Simulation summary

LDA predicts that Ge5C3 (P-43m) has a formation energy of 0.63 eV per atom. WC gives Hf4Ti4Si5 (Cmmm) (remark: doubtful: it includes the strain energy of another functional's geometry) a formation energy of -0.32 eV per atom. PBE gives BaCaRu2O6 (P4/mmm) a formation energy of -1.72 eV per atom. LDA gives CuAlI3Br (Cm) a formation energy of -0.85 eV per atom. PET-OMAD-S (machine-learned potential) predicts that In2Ga4NSb5 (P3m1) has a formation energy of 0.11 eV per atom. SCAN gives Ru2PtNi2Si10 (R3m) (remark: doubtful: it includes the strain energy of another functional's geometry) a formation energy of -0.40 eV per atom. PBEsol gives TiTaO4 (P-4m2) a formation energy of -2.79 eV per atom. SevenNet-l3i5 (machine-learned potential) gives LaBiAl2O6 (P4_2/mcm) a formation energy of -2.68 eV per atom. PBE gives BaSrReSnO6 (P3m1) a formation energy of -1.93 eV per atom. LDA gives WPI (P-6m2) a formation energy of 0.11 eV per atom. r2SCAN predicts that rhombohedral AgSbTe2 (remark: doubtful: it includes the strain energy of another functional's geometry) has a formation energy of -0.08 eV per atom. As measured, AgSbTe2 (Fm-3m) has a formation enthalpy of -44.5 kJ/mol (298 K, EMF). r2SCAN predicts that LaLuGa2O6 (I-42m) has a formation energy of -2.88 eV per atom. PBE+D3(BJ) predicts that NbSe2 (P63/mmc) has a formation energy of -0.86 eV per atom. PBEsol gives Cu2InSn (P4/mmm) a formation energy of 0.16 eV per atom. r2SCAN predicts that Sn2BiNbO6 (Amm2) has a formation energy of -1.75 eV per atom. PBE+D3(BJ) gives CuSnO2 (Imma) (remark: not the ground state) a formation energy of -0.78 eV per atom. PBE predicts that La5YO9 (R3) has a formation energy of -3.41 eV per atom. LDA predicts that B5N3As2 (R3m) (remark: doubtful: it includes the strain energy of another functional's geometry) has a formation energy of -0.30 eV per atom. MACE-MPA-0 (machine-learned potential) predicts that CaSrTi2O6 (Fm-3m) has a formation energy of -3.26 eV per atom. WC predicts that Sr2PbNbO6 (P4/mmm) (remark: doubtful: it includes the strain energy of another functional's geometry) has a formation energy of -2.30 eV per atom. MACE-MPA-0 (machine-learned potential) predicts that NiNbMo2 (Fm-3m) has a formation energy of 0.23 eV per atom. PET-OMat-S (machine-learned potential) predicts that HfW2TaSi4 (Pm) has a formation energy of -0.28 eV per atom. PBE gives NbBi (I4_1md) a formation energy of 0.29 eV per atom. PET-OMAD-S (machine-learned potential) predicts that AuAlSTe (R3m) has a formation energy of -0.32 eV per atom. r2SCAN+rVV10 predicts that BaCl2 (P-3m1) (remark: doubtful: it includes the strain energy of another functional's geometry) has a formation energy of -2.80 eV per atom. In the lab, BaCl2 (C23, Pnma) shows a formation enthalpy of -859.8 kJ/mol (298 K). PBE predicts that VGeO4 (Cmmm) has a formation energy of -1.95 eV per atom. revTPSS gives NaF2H (R-3m) a formation energy of -2.15 eV per atom. As measured, it has a formation enthalpy of -2.348 eV/atom (298 K). r2SCAN gives Cs3YBr6 (Fm-3m) a formation energy of -2.20 eV per atom. PET-OMat-S+D3(BJ) (machine-learned potential) predicts that MoSSe (P3m1) has a formation energy of -0.84 eV per atom. PBEsol gives TaWN2 (Amm2) a formation energy of -0.83 eV per atom. PBE+U predicts that Ag2MnGe2O6 (Fdd2) has a formation energy of -1.59 eV per atom. PBE predicts that Pb2ZrTiO6 (I4mm) has a formation energy of -2.41 eV per atom.